Formula & Symmetry & System & Theory & Remark & Result \\
\hline
(11$\bar{2}$0)-oriented Pd1 Se2 Sn1 surface & R$\bar{3}$m, #166 & 3.9 Å film & r2SCAN+SOC & - & DOS within ~0.2 eV of E$_F$ 0.442 states/eV per atom \\
Hf1 N1 Zr2 & Immm, #71 & - & r2SCAN & - & DOS within ~0.2 eV of E$_F$ 0.476 states/eV per atom; average Fermi velocity 4.067 10⁵ m/s \\
(010)-oriented Al4 Cu1 Ni2 surface & Amm2, #38 & 5.5 Å film & HSE06 & doubtful: the cells may differ in a second way, such as a distortion that only some of them made, so their differences needn't come from the stated change & DOS within ~0.2 eV of E$_F$ 0.385 states/eV per atom \\
(100)-oriented Ni2 Rh1 Ru1 surface & I$\bar{4}$m2, #119 & 5.4 Å film & BLYP & - & DOS within ~0.2 eV of E$_F$ 1.718 states/eV per atom \\
(001)-oriented Hf4 N4 Nb1 surface & I4/m, #87 & 6.8 Å film & PBEsol & - & DOS within ~0.2 eV of E$_F$ 0.492 states/eV per atom \\
(010)-oriented Mo3 Ta3 W2 surface & Immm, #71 & 9.0 Å film & PBEsol & doubtful & DOS within ~0.2 eV of E$_F$ 0.619 states/eV per atom \\
(10$\bar{1}$0)-oriented layered LiMoO$_2$ surface & R$\bar{3}$m, #166 & 4.8 Å film & PBEsol & - & DOS within ~0.2 eV of E$_F$ 0.280 states/eV per atom \\
(100)-oriented Rh1 Ta1 surface & Pmma, #51 & 6.8 Å film & PBEsol & - & DOS within ~0.2 eV of E$_F$ 1.236 states/eV per atom \\
Pt3 S2 Se2 Te2 & Cm, #8 & - & r2SCAN & - & DOS within ~0.2 eV of E$_F$ 0.248 states/eV per atom \\
(10$\bar{1}$0)-oriented P1 Pd1 Sc1 surface & P$\bar{6}$2m, #189 & 11.3 Å film & r2SCAN & - & DOS within ~0.2 eV of E$_F$ 0.646 states/eV per atom \\
(010)-oriented Co1 Fe1 surface & Cmme, #67 & 5.9 Å film & PBEsol & - & DOS within ~0.2 eV of E$_F$ 0.967 states/eV per atom; electron spin polarization in an energy window around E$_F$ -66.92 %; largest atomic spin magnetic moment 2.719 μB \\
(110)-oriented Ba1 Ca1 Zn1 surface & P4/nmm, #129 & 8.1 Å film & HSE06 & - & DOS within ~0.2 eV of E$_F$ 0.861 states/eV per atom \\